Simulation summary

| formula | case | functional | remark | lasting energy change (of the relaxed slab and whatever left it, at rest, over the untouched slab and the free projectile) [eV] |
|---|---|---|---|---|
| Mo(110)-(2×1)-O, 0.5 ML O in threefold hollow sites | one impact of a neutral 25 eV Ar atom, incident normally, aim point 0.1 Å from the uppermost atom, O, path passing O 1.1 Å above the top at 0.10 Å and Mo at the top at 1.65 Å, slab at 0 K | r²SCAN | not checked against measurements; one trajectory, not a mean | 0.44 |
| dimerized Si(100) (2×1) with a single Cl chemisorbed on every dimer atom | one impact of a neutral 75 eV Ar atom, normal incidence, aimed 0.1 Å from the highest Si atom, on a line passing 0.75 Å from an Cl 1.9 Å above the top and 0.10 Å from an Si at the top, slab at 0 K | r²SCAN | not checked against measurements; not converged with the k-mesh; a longer run might end differently; one trajectory, not a mean | 11.13 |
| p(2×2) buckled-dimer model of the bare Si0.5Ge0.5(100) surface | one impact of a neutral 50 eV Ar atom, along the surface normal, aimed 0.1 Å off the midpoint of the widest opening between the top atoms, line of flight 0.51 Å from Ge 2.9 Å down and 1.52 Å from Ge 4.3 Å down from the top, substrate at 0 K | RPBE on r2SCAN geometries | not checked against measurements; the slab is thin for this impact; not converged with the k-mesh; one trajectory, not a mean | 6.86 |
| fluorinated monoclinic HfO2(-111), with 18.3 F per nm² | one impact of a neutral 75 eV Ar atom, incident along the normal, aimed at a point 0.1 Å from the highest atom, which is F, on a line that passes 0.08 Å from F 1.8 Å above the top and 0.69 Å from Hf at the top, slab at 0 K | PBEsol on r2SCAN geometries | not checked against measurements; one trajectory, not a mean | 8.19 |
| restructured amorphous Si3N4 with fluorine and NH | one impact of a neutral 25 eV Ne atom, normal incidence, aimed 0.1 Å from the highest Si atom, on a line passing 0.69 Å from an F 0.6 Å above the top and 0.10 Å from an Si 0.8 Å below the top, slab at 0 K | RPBE on r2SCAN geometries | not checked against measurements; one trajectory, not a mean; a learned potential made the glass | 4.00 |